Calculated properties

When Fe6CoSi (#123) is calculated with r²SCAN, the minimum anti-site pair energy is -0.21 eV.
When MoSi2-type Ti2Zn (#139) is calculated with r²SCAN, the Wulff-averaged surface energy is 2.05 J/m^2, the fraction of the Wulff shape covered by the predominant {hkl} family is 29 %, the degree of flatness of the equilibrium particle shape is 1.09, the elongation of the Wulff shape is 1, the Wulff shape sphericity Ψ is 0.96 and the formation energy E_f of 5 nm NPs is 0.075 eV per atom.
We ran r²SCAN on Ti6Rh7Ga16 (#225) and found that its magnetic moment is 0.00 Bohr magnetons per atom.
We ran r2SCAN+U on Ba2ZnV2O8 (P21/c) and found that its magnetic moment is 0.00 Bohr magnetons per atom.
We ran G0W0 from r2SCAN (with r2SCAN's spin-orbit coupling added) on defect chalcopyrite HgIn2Te4 and found that its minimum vertical band gap from one-shot GW with spin-orbit coupling is 1.18 eV and its computed difference between the direct and fundamental band gaps (G0W0+SOC) is 0.00 eV.
When the point defect V_N (q = 0) in Hf4ON (#14) (under nitrogen-rich conditions) is calculated with r²SCAN, the energy of formation is 3.74 eV.
We ran r²SCAN on the (113) surface of Ta6NbW3 (P21/m) and found that its electron work function is 4.82 eV.
When hexagonal Sb2Te (P-3m1) is calculated with r2SCAN+D4, the computed band gap E_g is 0.00 eV.
We ran r2SCANh on Mo11CoSi24 (P1) and found that its crystal density is 6.29 g/cm3 and its energy above the convex hull of competing phases is 92 meV per atom.
When Ag3Mn(IO3)6 (P-1) is calculated with HSE, the computed band gap E_g is 2.44 eV.
We ran r²SCAN on an isolated Sb solute atom in CoNiSi4 (#166) and found that its dilute heat of solution of Sb is 1.64 eV, its E_sol(Sb) at the solubility limit is 1.64 eV, its Sb solute misfit volume ΔV is 10.8 Å³ and its enthalpy of solution at saturation relative to that from the pure element is 0.00 eV.
When Ti3Te4 (#12) is calculated with r²SCAN, the average volume per atom is 25.5 Å3/atom.
When Sc11Ru4 (#225) is calculated with r²SCAN, the shear modulus G is 24 GPa and the modulus of elasticity in tension is 66 GPa.
We ran r²SCAN on Ca5Sn2As6 (#55) and found that its crystal density is 4.39 g/cm3, its energy above the convex hull of competing phases is -15 meV per atom and its E_coh per atom is 3.67 eV per atom.
When wurtzite cadmium sulfide is calculated with HSE06 with spin-orbit coupling, the CBM k-linear spin-splitting strength (HSE06+SOC) is 0.01 eV Å, the relative weight of the Rashba component in the HSE06 conduction-band-edge spin texture is 0.00 %, the ΔE_valley (VBM, HSE06) is 0.000 meV and the E_g^dir − E_g (HSE06+SOC) is 0.00 eV.
When AgGaOS (#14) is calculated with r²SCAN (remark: no self-trapped carrier was found), the self-trapping energy for holes is 0.00 eV.
When MgMnTe2 (#164) is calculated with r2SCAN+rVV10, the K_0 is 55 GPa.
We ran r2SCAN (on a learned potential's structures, which DFT didn't relax again where its forces were small, with any size correction from that potential's own relaxations) on LiTa3O8 (C2/c) and found that its lowest energy barrier for long-range migration of interstitial Cu is 0.253 eV.
We ran r²SCAN on Li3FeN2 (lithium iron nitride) (#72) and found that its crystal density is 3.16 g/cm3, its energy above the convex hull of competing phases is -75 meV per atom and its E_coh per atom is 3.73 eV per atom.
We ran HSE on Be2PN3 (#36) and found that its average volume per atom is 7.8 Å3/atom.
We ran HSE06, of the electrons alone, at long wavelengths on GaTiTaO6 (#102) and found that its birefringence δ is 0.138 and its n is 2.225.
When CsTbS2 (P63/mmc) is calculated with r²SCAN, the electron effective mass for density of states calculations is 1.20 mₑ, the hole DOS mass is 3.77 mₑ, the minimum energy separation to the next conduction band for states near the CBM is 0.30 eV, the minimum directional electron effective mass is 0.49 mₑ, the maximum directional electron effective mass is 0.57 mₑ and the energy separation between the CBM and the opposite-spin conduction band edge is 0.00 eV.
We ran r²SCAN on Pt2Te3 (#166) and found that its crystal density is 10.34 g/cm3, its energy above the convex hull of competing phases is -3 meV per atom, its E_coh per atom is 4.05 eV per atom and its DOS at the Fermi level is 0.26 per eV per atom.
When NaAg4F5 (#139) is calculated with DD-RSH-CAM with r2SCAN's spin-orbit coupling, the computed band gap E_g is 3.59 eV.
When Th2Rh6H (#225) is calculated with r²SCAN, the average volume per atom is 15.6 Å3/atom.
We ran r2SCAN+rVV10 on the (001) surface of ScHf3S6 (C2/m) and found that its electron work function is 3.52 eV.
We ran r²SCAN on Pd4SiSb (#62) and found that its average volume per atom is 16.1 Å3/atom.
We ran r²SCAN on SrAg2In2 (Pnma) and found that its enthalpy of formation is -0.35 eV per atom.
When CoCu3Ga6 (P3m1) is calculated with revTPSS, the average volume per atom is 14.2 Å3/atom.
When TaGe (#198) is calculated with r²SCAN, the average volume per atom is 16.7 Å3/atom.
When a (0001)-oriented surface of AlAsO3 (aluminum arsenite) (#148) is calculated with r2SCAN+rVV10, the CBM depth below vacuum (semi-local functional) is 1.82 eV and the semilocal IP is 6.05 eV.
We ran HSE on Sr3B2S6 (#167) and found that its computed band gap E_g is 3.65 eV.